With r²SCAN+D3(BJ)-ATM+SOC, we obtain for orthorhombic Y<sub>4</sub>PtAl<sub>3</sub> (Pmm2) a density of electronic states g(E) within roughly 0.4 eV on either side of the Fermi level of 0.759 states/eV per atom.
Calculations on Au substituting for Co in HfCo2Ga (P4/mmm) (1 in 16) with r2SCAN meta-GGA (remark: doubtful: the average over energy may be far from the value at the Fermi level itself, and can even change the other way) yield a density of electronic states g(E) within roughly 0.4 eV on either side of the Fermi level of 0.667 states/eV per atom.
Calculations on a neutral Pt vacancy (site 5 of 5) in Ru2Pt5AgAl7 (Cm) (45-atom cell) with DFT (PBEsol) yield a density of electronic states g(E) within roughly 0.4 eV on either side of the Fermi level of 0.553 states/eV per atom.
Calculations on a neutral Pt vacancy (5-fold site) in Y2CrPt3Si4 (P-4m2) (30-atom cell) with MS-B86bl yield a density of electronic states g(E) within roughly 0.4 eV on either side of the Fermi level of 0.365 states/eV per atom, a degree of spin polarisation around E<sub>F</sub> of -3.40 %, a net spin magnetization integrated over the cell of 8 Bohr magnetons and a largest local magnetic moment (spin contribution) of 2.795 Bohr magnetons.
Calculations on Ir3CoSi2 (Pmc21) with HSEsol yield a density of electronic states g(E) within roughly 0.4 eV on either side of the Fermi level of 0.342 states/eV per atom, a degree of spin polarisation around E<sub>F</sub> of 20.39 % and a largest local magnetic moment (spin contribution) of 1.534 Bohr magnetons.
Calculations on a substitutional Al impurity at the Mg site in tetragonal MgTiGa<sub>2</sub> (P4/mmm) (site fraction 1/8) with DFT (PBEsol) yield a density of electronic states g(E) within roughly 0.4 eV on either side of the Fermi level of 0.447 states/eV per atom.
With HSE06 hybrid DFT, we obtain for a neutral Ru vacancy in RuIr3 (P4/mmm) (32-atom cell) a density of electronic states g(E) within roughly 0.4 eV on either side of the Fermi level of 0.741 states/eV per atom.
With DFT (PBEsol), we obtain for Ta substituting for V (10-fold site) in VNi (Pnma) (1 in 16) a density of electronic states g(E) within roughly 0.4 eV on either side of the Fermi level of 1.020 states/eV per atom.
With r2SCAN meta-GGA, we obtain for a substitutional Sc impurity at the Zr site in monoclinic ZrNi<sub>2</sub>Al<sub>5</sub> (C2/m) (site fraction 1/4) a density of electronic states g(E) within roughly 0.4 eV on either side of the Fermi level of 0.313 states/eV per atom.
Calculations on a neutral Mo interstitial in monoclinic MoSn<sub>3</sub>S<sub>4</sub>Te<sub>4</sub> (Cm) (24-atom host supercell) with AM05 yield a density of electronic states g(E) within roughly 0.4 eV on either side of the Fermi level of 0.373 states/eV per atom.
Calculations on a substitutional Si impurity at the As site (next to 6 Hf) in trigonal ordered Hf<sub>1.5</sub>Zr<sub>0.5</sub>BiAs (P3m1) (site fraction 1/8) with DFT (PBEsol) yield a density of electronic states g(E) within roughly 0.4 eV on either side of the Fermi level of 0.358 states/eV per atom.
Calculations on a substitutional Sn impurity at the Pd site in rhombohedral Cr<sub>3</sub>PdN (R-3m) (site fraction 1/7) with r2SCAN meta-GGA (remark: not the ground state; doubtful) yield a density of electronic states g(E) within roughly 0.4 eV on either side of the Fermi level of 1.095 states/eV per atom.
With HSE12s, we obtain for trigonal Co<sub>2</sub>AlSi<sub>2</sub> (P-3m1) a density of electronic states g(E) within roughly 0.4 eV on either side of the Fermi level of 0.238 states/eV per atom.
With r²SCAN-L, we obtain for a substitutional W impurity at the Ru site in tetragonal Ru<sub>2</sub>Al<sub>3</sub> (I4/mmm) (site fraction 1/10) a density of electronic states g(E) within roughly 0.4 eV on either side of the Fermi level of 0.308 states/eV per atom.
With LDA (VWN), we obtain for neutral antisite Sn on the Co sublattice (10-fold site) in hexagonal HfCoSn (P-62c) (36-atom host supercell) a density of electronic states g(E) within roughly 0.4 eV on either side of the Fermi level of 0.452 states/eV per atom.
Calculations on a substitutional Rh impurity at the Sn site (6-fold site) in hexagonal Pt<sub>2</sub>Sn<sub>3</sub> (P6<sub>3</sub>/mmc) (x_Rh = 16.7%) with DFT (PBEsol) yield a density of electronic states g(E) within roughly 0.4 eV on either side of the Fermi level of 0.492 states/eV per atom.
With HSE06 hybrid DFT, we obtain for Sb substituting for Ge (5-fold site) in LaNiGe3 (I4mm) (1 in 15) a density of electronic states g(E) within roughly 0.4 eV on either side of the Fermi level of 0.215 states/eV per atom.
Calculations on a neutral Sb-site vacancy (site 2 of 3) in monoclinic GaBPSb (Cm) (24-atom host supercell) with DFT (PBEsol) yield a density of electronic states g(E) within roughly 0.4 eV on either side of the Fermi level of 0.163 states/eV per atom.
With BEEF-vdW, we obtain for a substitutional Co impurity at the Ni site in tetragonal NiZrGeAs (P4/nmm) (site fraction 1/8) a density of electronic states g(E) within roughly 0.4 eV on either side of the Fermi level of 0.566 states/eV per atom, a degree of spin polarisation around E<sub>F</sub> of -11.14 %, a net spin magnetization integrated over the cell of 2.818 Bohr magnetons and a largest local magnetic moment (spin contribution) of 1.168 Bohr magnetons.
Calculations on a neutral Fe vacancy in TiFeNiAl (F-43m) (32-atom cell) with r2SCAN meta-GGA (remark: doubtful) yield a density of electronic states g(E) within roughly 0.4 eV on either side of the Fermi level of 0.452 states/eV per atom, a degree of spin polarisation around E<sub>F</sub> of 31.97 %, a net spin magnetization integrated over the cell of 5.982 Bohr magnetons and a largest local magnetic moment (spin contribution) of 1.327 Bohr magnetons.
With r2SCAN meta-GGA, we obtain for monoclinic Au<sub>7</sub>Ag<sub>3</sub> (C2/m) a density of electronic states g(E) within roughly 0.4 eV on either side of the Fermi level of 0.257 states/eV per atom.
Calculations on a neutral N-site vacancy in hexagonal TiNbWN<sub>3</sub> (P-6) (36-atom host supercell) with DFT (PBEsol) yield a density of electronic states g(E) within roughly 0.4 eV on either side of the Fermi level of 0.221 states/eV per atom.
With r²SCAN+SOC, we obtain for neutral antisite Pt on the Ga sublattice (site 2 of 3) in tetragonal Ca<sub>2</sub>PtZn<sub>3</sub>Ga<sub>4</sub> (P-4m2) (30-atom host supercell) a density of electronic states g(E) within roughly 0.4 eV on either side of the Fermi level of 0.404 states/eV per atom.
Calculations on P substituting for N (next to 3 Hf and 3 Sc) in Sc4Hf3TaN8 (R-3m) (1 in 16) with r2SCAN meta-GGA yield a density of electronic states g(E) within roughly 0.4 eV on either side of the Fermi level of 0.256 states/eV per atom.